gas-phase dissociative electron attachment e⁻ + TeMe(NHMe) → TeMe⁻ + NHMe | CCSD(T)//ωB97X-D3(BJ) (remark: not checked against measurements) | thermochemical threshold at 0 K: 0.30 eV
the gas-phase dissociative ionization e⁻ + MeOCH2CH2OMe → CH3OCH2CH2OCH2⁺ (rearranged) + H + 2 e⁻, parent molecule: 1,2-dimethoxyethane | B2GP-PLYP-D3(BJ)//ωB97X-D3(BJ) (remark: this method's mean absolute error is over its lab check's limit) | thermochemical threshold at 0 K: 10.16 eV
WHF + H⁻ channel of DEA to gaseous WH2F | ωB97M-V//ωB97X-D3(BJ) (remark: not checked against measurements) | thermochemical threshold at 0 K: 2.31 eV
gas-phase dissociative ionization e⁻ + ZrCpH2 → ZrCpH⁺ + H + 2 e⁻ | CCSD(T)//ωB97X-D3(BJ) (remark: not checked against measurements) | thermochemical threshold at 0 K: 9.02 eV
gas-phase dissociative ionization e⁻ + Hdmpd → CH3CCHC(CH2)CH3 + CH3⁺ + 2 e⁻, parent molecule: 2,4-dimethyl-1,3-pentadiene | ωB97M-V//ωB97X-D3(BJ) | thermochemical threshold at 0 K: 13.84 eV
gas-phase dissociative ionization e⁻ + V(NMe2) → V⁺ + NMe2 + 2 e⁻ | ωB97M-V//ωB97X-D3(BJ) (remark: not checked against measurements; unsure, as CCSD(T) disagrees) | thermochemical threshold at 0 K: 9.41 eV
gas-phase dissociative ionization e⁻ + SbH2(SiMe3) → SbH(SiMe3)⁺ (rearranged) + H + 2 e⁻ | CCSD(T)//ωB97X-D3(BJ) (remark: not checked against measurements) | thermochemical threshold at 0 K: 10.40 eV
dissociative electron attachment to gas-phase ZnF(NH2) yielding Zn(NH2)⁻ + F | r2SCAN-D4//ωB97X-D3(BJ) (remark: not checked against measurements) | thermochemical threshold at 0 K: 4.22 eV
gas-phase dissociative ionization e⁻ + Si(O)MeCl → SiMeCl + O⁺ + 2 e⁻ | CCSD(T)//ωB97X-D3(BJ) (remark: not checked against measurements) | thermochemical threshold at 0 K: 19.61 eV
dissociative electron attachment to gas-phase HfOI2 yielding HfI2⁻ + O | r2SCAN-D4//ωB97X-D3(BJ) (remark: not checked against measurements) | thermochemical threshold at 0 K: 6.28 eV
gas-phase ion-pair formation e⁻ + PH2(SMe) → PH(SMe)⁺ + H⁻ + e⁻ | ωB97M-V//ωB97X-D3(BJ) (remark: not checked against measurements) | thermochemical threshold at 0 K: 9.95 eV
the gas-phase ion-pair formation e⁻ + InMe(OMe) → In(OMe)⁺ + CH3⁻ + e⁻ | r2SCAN-D4//ωB97X-D3(BJ) (remark: not checked against measurements) | thermochemical threshold at 0 K: 9.01 eV
dissociative electron attachment to gas-phase OsH4 yielding OsH3⁻ + H | ωB97M-V//ωB97X-D3(BJ) (remark: not checked against measurements; a ground state's spin is unsure) | thermochemical threshold at 0 K: 1.74 eV
gas-phase ion-pair dissociation e⁻ + NbOBr → NbO⁺ + Br⁻ + e⁻ | r2SCAN-D4//ωB97X-D3(BJ) (remark: not checked against measurements) | thermochemical threshold at 0 K: 8.06 eV
gas-phase dissociative ionization e⁻ + AsH2(NHtBu) → AsH2 + NHtBu⁺ (rearranged) + 2 e⁻ | PBE0-D3(BJ)//ωB97X-D3(BJ) (remark: not checked against measurements) | thermochemical threshold at 0 K: 7.38 eV
gas-phase dissociative electron attachment e⁻ + IrCp(NCMe) → Ir(NCMe) + Cp⁻, NCMe: acetonitrile | PBE0-D3(BJ)//ωB97X-D3(BJ) (remark: not checked against measurements) | thermochemical threshold at 0 K: 1.76 eV
the gas-phase ion-pair formation e⁻ + FeOBr → FeO⁺ + Br⁻ + e⁻ | ωB97M-V//ωB97X-D3(BJ) (remark: not checked against measurements) | thermochemical threshold at 0 K: 8.73 eV
gas-phase dissociative ionization e⁻ + EtNH2 → C2H5 + NH2⁺ + 2 e⁻, parent molecule: ethylamine | r2SCAN-D4//ωB97X-D3(BJ) | thermochemical threshold at 0 K: 14.31 eV
gas-phase electron-impact dissociative ionization e + SeCl(NCO) → Se(NCO)⁺ + Cl + 2e | B2GP-PLYP-D3(BJ)//ωB97X-D3(BJ) (remark: not checked against measurements) | thermochemical threshold at 0 K: 11.41 eV
gas-phase dissociative ionization e⁻ + TiF4(NHMe2) → TiF3(NHMe2)⁺ + F + 2 e⁻ | PBE0-D3(BJ)//ωB97X-D3(BJ) (remark: not checked against measurements) | thermochemical threshold at 0 K: 12.07 eV
dissociative electron ionisation of an isolated NbF5(PH3) molecule into NbF5⁺, neutral PH3 and 2 outgoing electrons | PBE0-D3(BJ)//ωB97X-D3(BJ) (remark: not checked against measurements) | thermochemical threshold at 0 K: 13.62 eV
gas-phase dissociative ionization e⁻ + ZnCl(OMe) → Zn(OMe) + Cl⁺ + 2 e⁻ | B2GP-PLYP-D3(BJ)//ωB97X-D3(BJ) (remark: not checked against measurements) | thermochemical threshold at 0 K: 17.28 eV
the gas-phase dissociative ionization e⁻ + CoOBr2 → CoBr2⁺ + O + 2 e⁻ | r2SCAN-D4//ωB97X-D3(BJ) (remark: not checked against measurements; a ground state's spin is unsure) | thermochemical threshold at 0 K: 12.50 eV
gas-phase ion-pair formation e⁻ + Si(NEt2)2 → Si(NEt2)⁻ + NEt2⁺ (rearranged) + e⁻ | r2SCAN-D4//ωB97X-D3(BJ) (remark: not checked against measurements; a ground state's spin is unsure) | thermochemical threshold at 0 K: 8.13 eV
gas-phase reaction e + MoH2F2 → MoHF2 + H⁺ + 2e | CCSD(T)//ωB97X-D3(BJ) (remark: not checked against measurements; a ground state's spin is unsure) | thermochemical threshold at 0 K: 16.16 eV
dissociative electron attachment to gas-phase SiCl2Br2 yielding SiClBr2⁻ + Cl | r2SCAN-D4//ωB97X-D3(BJ) (remark: not checked against measurements) | thermochemical threshold at 0 K: 1.57 eV
gas-phase reaction e + GeCl2(OH2) → GeCl(OH2) + Cl⁺ + 2e | r2SCAN-D4//ωB97X-D3(BJ) (remark: not checked against measurements) | thermochemical threshold at 0 K: 17.24 eV
gas-phase dissociative ionization e⁻ + SnCl4(thf) → SnCl3(thf)⁺ + Cl + 2 e⁻, thf: tetrahydrofuran | PBE0-D3(BJ)//ωB97X-D3(BJ) (remark: not checked against measurements) | thermochemical threshold at 0 K: 10.14 eV
gas-phase ion-pair formation e⁻ + SiCl(NHMe) → Si(NHMe)⁺ + Cl⁻ + e⁻ | ωB97M-V//ωB97X-D3(BJ) (remark: not checked against measurements) | thermochemical threshold at 0 K: 7.47 eV
process e⁻ + Co(SiH3)(CO)2 → Co(CO)2 + SiH3⁻ (dissociative attachment, gas phase) | B2GP-PLYP-D3(BJ)//ωB97X-D3(BJ) (remark: not checked against measurements; the double hybrid and the other functionals disagree; a ground state's spin is unsure; spin-contaminated) | thermochemical threshold at 0 K: -0.22 eV
gas-phase ion-pair formation e⁻ + dmbd → CH3CCH2⁺ + CH3CCH2⁻ + e⁻, parent molecule: 2,3-dimethyl-1,3-butadiene | CCSD(T)//ωB97X-D3(BJ) (remark: not checked against measurements) | thermochemical threshold at 0 K: 11.57 eV
reaction VO(g) + e⁻ → V⁺(g) + O⁻(g) + e⁻ | B2GP-PLYP-D3(BJ)//ωB97X-D3(BJ) (remark: not checked against measurements) | thermochemical threshold at 0 K: 11.74 eV